When I on C's site in 3C-SiC [F-43m] (charge +1, no free-carrier scattering) is calculated with HSE06 (partly with r2SCAN force constants) + T-matrix and Boltzmann transport (remark: the same calculation in r2SCAN missed its lab check on dopants that give free carriers; the defect's scattering is probably a little low; may not be converged in the phonon mesh; from a small supercell, whose images affect the defect strongly), the κ$_{lat}$(300 K) at a defect concentration of 1×10¹⁷ cm⁻³ is 536 W m⁻¹ K⁻¹, the lattice thermal conductivity at 300 K for a defect concentration of 1 × 10¹⁸ cm⁻³ is 509 W m⁻¹ K⁻¹, the lattice heat conductivity for 1 × 10¹⁹ defects per cubic centimeter at 300 K is 396 W m⁻¹ K⁻¹ and the κ$_{latt}$(300 K) at a defect concentration of 1×10²⁰ cm⁻³ is 179 W m⁻¹ K⁻¹.

When Co on Zn's site in wurtzite ZnO [P63mc] (charge +1, 4 unpaired electrons, no free-carrier scattering, 1e20 defects/cm³, averaged over directions) is calculated with r2SCAN + T-matrix and Boltzmann transport (remark: this method missed its lab check on dopants that give free carriers; leaves out scattering by the defect's spin or reorientation; the change in the bonds probably reaches beyond the atoms calculated), the lattice thermal conductivity κ$_{L}$ at 300 K in the mass-only approximation for defect scattering is 47.9 W m⁻¹ K⁻¹.